Simulation summary

Task: estimate the r2SCAN+rVV10 result for a shorted capacitor of wurtzite Al0.67Sc0.33N (0001) between Si-ended NiSi2(111) electrodes (8 cation planes thick, ordered alloy with zigzag chains of the rarer cation, fluorite-type NiSi2 strained to fit the film, abrupt single-domain model, polarized from bottom to top, with one N moved from the film's outermost layer into the electrode at the top interface, one per 83 Å², neutral cell, planes counted from the interface that the polarization points away from) (remark: not checked against measurements).
Answer: defect-induced band shift in cation layer 7 with respect to the Fermi level -0.38 eV and defect-induced band shift in cation layer 8 with respect to the Fermi level -0.26 eV

Q: What does ωB97M-V/SMD//B3LYP-D4 give for the transition state in the aqueous cleavage of the Sn-O bond of Sn(OH)3-OSn(OH)2CH3 (a cluster model of a tin-oxo resist) by acid hydrolysis with H3O⁺ (3 further explicit waters, etchant at 1 mol/L, hydrolysis; at this point: Sn-O breaks)?
A: The Sn-O WBO (bond to leaving group) is 0.05, the IAO charge on the central Sn atom is 1.98 e and the intrinsic atomic orbital (IAO) charge of the departing oxygen is -0.90 e.

Task: estimate the HSE result for wurtzite GaN with Mg on 12.5% of the cation sites and Zr on 12.5% of the cation sites (stress-free, one quasi-random Ga36Mg6Zr6N48 cell) (remark: not checked against measurements).
Answer: ε_11^S (static, ⊥ c) 10.11 and static dielectric constant along c at fixed strain 12.92

Task: estimate the ωB97M-V//PBE0-D3(BJ) result for the gas-phase reaction BeI2 → BeI + I (remark: not checked against measurements).
Answer: reaction enthalpy for bond cleavage at 298 K 385.4 kJ/mol, reaction Gibbs free energy at 298 K and 1 bar 347 kJ/mol, reaction Gibbs free energy at 500 K and 1 bar 321 kJ/mol and reaction Gibbs free energy at 700 K and 1 bar 296 kJ/mol